Calculated properties

wurtzite AlN [P63mc], Au on Al's site, charge +1, spin 3/2, about C3v symmetry, nucleus: Al with 4 N at 1.88 to 1.89 Å, 3.14 Å from the atom with the most spin, mean of 3 alike; DD-PBE0 on HSE06 geometries; quadrupole coupling eQVzz/h of ²⁷Al: 3.57 MHz; net spin on the atom (in its Voronoi cell): 0.004 electrons
α-Al2O3 [R-3c], interstitial Rh, charge 0, spin 1/2, about C1 symmetry, nucleus: Al with 6 O at 1.85 to 1.97 Å, 3.99 Å from the atom with the most spin; DD-PBE0 on HSE06 geometries; quadrupole coupling eQVzz/h of ²⁷Al: 1.84 MHz; net spin on the atom (in its Voronoi cell): 0.005 electrons